First-principles data

When a Co atom (bonded to 4 C and Co) of intact adsorbed dicobalt hexacarbonyl tert-butylacetylene on clean NiSi(010) (Pnma setting, b the shortest axis) (coverage 0.44 per nm²) is calculated with r²SCAN ΔSCF on r²SCAN+rVV10 geometries (remark: not checked against measurements; the thin slab distorts; the surface is metastable, as it has a lower form; partly dissociated, with a bond stretched by over 18%; a bond of the surface opens; less sure for a transition metal in a compound), the core-level Co 2p3/2 binding-energy shift (relative to Co bonded to 5 C and Co in gaseous CCTBA, after adding the adsorbate-free surface's work function) is -2.39 eV, the initial-state part of the Co 2p3/2 shift (relative to Co bonded to 5 C and Co in gaseous CCTBA, after adding the adsorbate-free surface's work function) is -0.24 eV and the final-state (screening) part of the Co 2p3/2 shift (relative to Co bonded to 5 C and Co in gaseous CCTBA, after adding the adsorbate-free surface's work function) is -2.15 eV.

We ran r²SCAN ΔSCF on r²SCAN+rVV10 geometries on a Co atom (in C11H10Co2O5; bonded to 5 C and Co) of the adsorbed product of the step CCTBA → CO* + C11H10Co2O5* (CCTBA dissociates at its Co-C bond) on clean TiN(100) (coverage 0.86 per nm²) (remark: not checked against measurements; the product may have lower forms; a charge-transfer final state, so the main line may lie higher; less sure for a transition metal in a compound) and found that its core-level Co 2p3/2 binding-energy shift (relative to Co bonded to 5 C and Co in gaseous CCTBA, after adding the adsorbate-free surface's work function) is -3.95 eV and its final-state (screening) part of the Co 2p3/2 shift (relative to Co bonded to 5 C and Co in gaseous CCTBA, after adding the adsorbate-free surface's work function) is -1.67 eV.

We ran RPBE ΔSCF on r²SCAN+rVV10 geometries on a surface Co atom (bonded to 7 Si, and to Ta of the adsorbate; 0.4 Å below the adsorbate-free surface's top heavy atom) beside intact adsorbed TaF5 on Si-terminated bare CoSi2(111) surface (outermost trilayer Si-Co-Si) (coverage 0.91 per nm²) (remark: its lab check passed, but had no case like this; partly dissociated, with a bond stretched by over 18%) and found that its Co 2p3/2 chemical shift referenced to the substrate's own Co 2p3/2 line is 0.35 eV.

We ran r²SCAN ΔSCF on r²SCAN+rVV10 geometries on a surface Co atom (bonded to 9 Co, and to O and Cl of the adsorbate; 0.2 Å above the adsorbate-free surface's top heavy atom) beside intact adsorbed MoOCl4 on clean Co(0001) (coverage 1.19 per nm²) (remark: its lab check passed, but had no case like this; at best metastable, as a reacted form is lower; about the mean of a spin-split line) and found that its Co 2p3/2 chemical shift referenced to the substrate's own Co 2p3/2 line is -0.11 eV, its ΔBE_initial(Co 2p3/2) vs. substrate peak is -0.17 eV and its final-state (screening) contribution to the Co 2p3/2 binding energy shift from the substrate line is 0.06 eV.

We ran RPBE ΔSCF on r²SCAN+rVV10 geometries on a Co atom (in C11H10Co2O5; bonded to 5 C and Co, and to W of the surface) of the adsorbed product of the step CCTBA → CO* + C11H10Co2O5* (CCTBA dissociates at its Co-C bond) on bare W(110) (coverage 0.88 per nm²) (remark: not checked against measurements; the product may have lower forms; less sure for a transition metal in a compound) and found that its core-level Co 2p3/2 binding-energy shift (relative to Co bonded to 5 C and Co in gaseous CCTBA, after adding the adsorbate-free surface's work function) is -2.70 eV.

When a Co atom (bonded to N and 3 C, and to 3 Ru of the surface) of intact adsorbed Co(CO)3(NO) on Ru(0001) with one hcp-bound O atom per four top-layer Ru atoms (2×2 periodicity) (coverage 0.99 per nm²) is calculated with RPBE ΔSCF on r²SCAN+rVV10 geometries (remark: not checked against measurements; less sure for a transition metal in a compound), the Co 2p3/2 CLS after adding the surface's pre-adsorption work function (ref. Co bonded to N and 3 C in Co(CO)3(NO) gas) is -2.69 eV.